Sr$_{2}$CN$_{2}$I$_{2}$ (C2/m)
functional: PET-OMAD-S (machine-learned potential)
energy of formation: -1.34 eV per atom

rubidium lutetium ruthenium hydride (RbLuRuH$_{6}$) (F$\bar{4}$3m)
functional: PBEsol+SOC
hole mass (harmonic mean over directions): 3.547 m_e

BF$_{2}$ (P2$_{1}$/c), pressurized to 1 GPa
functional: PET-OMAD-S+D3(BJ) (machine-learned potential)
remark: doubtful: it relaxed to a cell whose proportions differ from the given one's by over 8%; without LO-TO splitting
top optical phonon: 1397 cm⁻¹

SrSnO3 (Cmcm), -0.8% uniaxial strain along [100]
functional: DFT (r2SCAN)
remark: without LO-TO splitting
top optical phonon: 681 cm⁻¹